r2SCANh gives chalcopyrite CaGeN$_2$ a magnetic moment of 0.00 μB/atom. hybrid DFT (HSE06) gives SrZn2N2 (P-3m1) a magnetic moment of 0.00 μB/atom. r2SCAN+rVV10 gives Sb$_8$Se$_3$S$_9$ (P$\bar{1}$) a magnetic moment of 0.00 μB/atom. hybrid DFT (HSE06) predicts that Ti$_3$Sn$_7$O$_{20}$ (Cmmm) has a magnetic moment of 0.00 μB/atom. DFT (r2SCAN) gives Co$_3$Si (P6$_3$/mmc) a magnetic moment of 0.99 μB/atom. DFT (r2SCAN) gives Ti$_4$MoC$_5$ (P6$_3$/mmc) a magnetic moment of 0.00 μB/atom. DFT (r2SCAN) predicts that TiFe$_5$ (P$\bar{3}$m1) has a magnetic moment of 1.75 μB/atom. DFT (r2SCAN) gives DyNiSn (Pnma) (remark: 4f moments left out) a magnetic moment of 0.00 μB/atom. DFT (r2SCAN) predicts that Ga$_2$SiS (I$\bar{4}$2d) has a magnetic moment of 0.00 μB/atom. DFT (r2SCAN) gives Lu$_2$Co$_2$Cl (P6$_3$/mmc) (remark: the magnetic order is undecided) a magnetic moment of 0.56 μB/atom. DFT (r2SCAN) predicts that Ti6PdGe (Pm-3) (remark: the magnetic order is undecided) has a magnetic moment of 0.07 μB/atom. DFT (r2SCAN) predicts that Co2Al9 (P21/c) has a magnetic moment of 0.00 μB/atom.